First-principles data

DFT-HSE06 predicts that Mo_In in bixbyite indium oxide [No. 206] (charge +1, spin 1, on the In site with 6 O at a mean 2.19 Å, about C2 symmetry, nucleus: In with 6 O at 2.11 to 2.24 Å, 3.85 Å from the atom with the most spin, mean of 2 alike) (remark: rough, as it's sensitive to the k-mesh; the isotropic part lacks core polarization) has an A(¹¹⁵In) principal value (smallest in magnitude) of 9.89 MHz, a principal ¹¹⁵In hyperfine coupling constant of intermediate magnitude of 10.4 MHz and a largest-magnitude principal value of the ¹¹⁵In hyperfine tensor of 11.3 MHz.